{"formula": "chlorine substituting for oxygen in amorphous indium gallium zinc oxide (In:Ga:Zn = 1:3:2)", "case": "at an O site originally bonded to Ga at 1.84 Å, Ga at 1.85 Å, Zn at 1.99 Å", "xc": "r²SCAN", "remark": "a learned potential made the glass; not checked against measurements; one site in one model; includes a lasting rearrangement of the glass", "transition level below conduction band (+1/-1) [eV]": -0.37}